DFT results

Task: estimate the LDA result for LiF (Fm-3m).
Answer: cell length a 3.902 Å, density 2.899 g cm⁻³, mean distance to the closest neighbouring atom 1.951 Å and minimum distance between any two atoms 1.951 Å
Experimentally, it has a = 4.017 Å and a density of 2.6 g/cm³ (single crystal, 293 K).

Task: estimate the PET-OMat-S (machine-learned potential) result for Nb4C5 (I4/m, no. 87).
Answer: average volume per atom 12.3 Å3/atom

Task: estimate the HSE06@PBE result for a two-dimensional crystal of BiSbSeTe2 (R3m, no. 160) (number of layers: 2).
Answer: calculated bandgap energy 0.67 eV

Q: What does PBE give for ordered Hf0.5Ti0.5H (Pm, no. 6)?
A: The E_f is -0.36 eV atom⁻¹.

Task: estimate the PBE result for Pd2SiGe (Pmc21).
Answer: DOS within ~0.4 eV of E_F 0.261 states/eV per atom

Task: estimate the PBE+D3(BJ) result for neutral oxygen at an interstitial site (O_i) in Sb2SeTe2 (P1, no. 1) (30-site supercell, all Δμ = 0 relative to the elemental phases).
Answer: formation energy -0.78 eV

Task: estimate the PBE result for carbon on the nitrogen site (C_N) (next to 5 Mo and 1 W) in ordered W0.25Mo0.75N (Fmm2, no. 42) (sublattice concentration 1/12) (remark: doubtful: it includes the strain energy of another functional's geometry).
Answer: ΔE_sub 0.09 eV

Task: estimate the HSE06 result for the (110) surface plane of zinc blende AlP (3.9-Å-thick slab).
Answer: calculated bandgap energy 3.09 eV
When bulk AlP (F-43m) is measured, the band gap is 2.45 eV (300 K, indirect).